Q: What does MACE-MPA-0 (machine-learned potential) give for the (100) ZrGeTe surface (space group P4/nmm) (7.7 Å slab)?
A: The surface energy γ is 1.02 J/m².

Task: estimate the PBE result for the (0001) corundum-type Ti2O3 surface (9.3 Å slab) (remark: doubtful: it includes the strain energy of another functional's geometry).
Answer: surface energy γ 1.60 J/m²